formation of NH3 and GeF4 from HF and GeF3(NH2) in aqueous solution, 1 M undissociated species in pure water, implicit solvent only | DLPNO-CCSD(T)/CBS//B3LYP-D4 plus ωB97M-V/SMD solvation (remark: checked against only a few measurements; the continuum hydrates HF too weakly) | Gibbs energy of reaction at 25 °C: 5.2 kJ/mol
reaction HF + SiF3(Ge(SiH3)3) → SiF4 + GeH(SiH3)3 in aqueous solution, 1 M undissociated species in pure water, implicit solvent only | ωB97M-V/SMD//B3LYP-D4 (remark: checked against only a few measurements; the continuum hydrates HF too weakly) | Gibbs energy of reaction at 25 °C: -104.4 kJ/mol | electronic energy of reaction: -90.8 kJ/mol